## carbon dangling bond with three silicon back bonds near the interface between SiO2 and the polar surfaces of 4H-SiC, 0.8 Å into the 4H-SiC from interface 2, the C face, (000-1), of 4H-SiC against SiO2, total charge 0, reaction: C-H + NH3 → C-NH2 + H2
HISS results
remark: one path at one site in one model; an end point may not be fully relaxed; not checked against measurements
ΔE_IS relative to a lone neutral passivated DB and NH3 gas: 0.31 eV
energy at the top of the reaction barrier, taking the isolated uncharged passivated site plus NH3 in vacuum as zero: 5.53 eV
final-state energy E_FS measured from the neutral passivated site and gas-phase NH3 at infinite separation: 2.06 eV

## dangling bond of O3≡Ge• type near the Ge(001)/GeO2 interface, 3.7 Å into the amorphous GeO2 from interface 2, total charge 0, reaction: Ge-H + NH3 → Ge-NH2 + H2
r2SCAN meta-GGA results
remark: one path at one site in one model; the bonds that change differ from those named; not checked against measurements
ΔE_IS relative to a lone neutral passivated DB and NH3 gas: 0.07 eV